First-principles data

According to DFT-r2SCAN, a Ge substitutional on As (Ge_As) in tetragonal K2Ca2PAs [P4mm] (1 in 4) has an a of 5.061 Å, a lattice parameter c of 7.652 Å, a ⟨d⟩ from the doped site to its 5 NNs of 3.077 Å and a per-atom volume change ΔV/V0 of 1.129 %.